Computed values

crystal, symmetry, system, functional, remark, RPBE energy of H2 fragments coadsorbed on neighboring sites [eV]
cubic CInMn3, "Pm-3m, no. 221", (100) facet, RPBE, "on the Mn2C side of (100), nearest to Mn", 0.12
ThPd2Ge2, I4/mmm, (103) surface, RPBE, -, 0.31